First-principles data

At the r2SCAN on HSE06 geometries level, a substitutional carbon impurity at the silicon site next to a substitutional boron impurity at the silicon site (C_Si–B_Si) in β-Si3N4 (charge +1, spin 1, about Cs symmetry, nucleus: C with 3 N at 1.37 to 1.39 Å, part of the defect, 2.85 Å from the atom with the most spin) (remark: in a test radical the isotropic part was over 25% off the all-electron value) shows an isotropic ¹³C hyperfine coupling a of 0.55 MHz and an axial ¹³C hyperfine coupling b (A∥ = a + 2b) of 0.61 MHz.
According to r2SCAN+rVV10, GaN(10-10) with one OH on each top Ga and one H on each top N, with adsorbed SiH4 (coverage 1.01 × 10¹⁴ cm⁻², molecular state) has a net Bader charge on the adsorbate of 0.01 e and a vacuum level shift on adsorption of -0.02 eV.